monoclinic Cu2ZnGeS2Te2 (No. 5), (001)-plane biaxial strain: +2.4%; HSEsol+SOC; theoretical band gap 0.88 eV
rhombohedral InGa4Al2N7 (No. 160); MACE-MPA-0 (machine-learned potential); volume 11.9 Å³ per atom
WPtS3Se (Pm); r2SCAN meta-GGA (remark: doubtful: it includes the strain energy of another functional's geometry); formation energy -0.38 eV per atom
rhombohedral LiAg2MoO3F3 (No. 146), keeping the Na2LiMoO3F3 lattice; HSE12; theoretical band gap 3.94 eV